Crystal & System & Functional & Remark & Result \\
\hline
reaction BBB* → B2* + B* on CsCl-type RuSi(110) & - & non-spin-polarized r²SCAN+rVV10//rev-vdW-DF2 & the same calculation in rev-vdW-DF2 missed its lab check; these minima needn't be the lowest & forward activation energy from the local minimum immediately preceding the transition state 0.241 eV; reverse activation energy relative to the adjacent product-side local minimum 0.347 eV \\
amorphous HfO2 with 6.7 OH per nm² & reaction O-H* + HfCp(NMe2)3 → O-Hf(C5H5)(NMe2)2* + HNMe2 (HfCp(NMe2)3 = (cyclopentadienyl)tris(dimethylamido)hafnium) at a full inhibitor layer of 3-hexyne (bound by hexyne + H* → C6H11*; 2.5 per nm²), less one molecule per cell,, 1.19 nm² cell, gas at 10 Pa & transition-state theory on ωB97M-V//r²SCAN+rVV10 & not checked against measurements; a spectator ligand has slipped on or left its metal; one patch of a glass that a learned potential made; with estimated vibrations & base-10 logarithm of the reverse rate coefficient in s⁻¹ at 250 °C 11.3 \\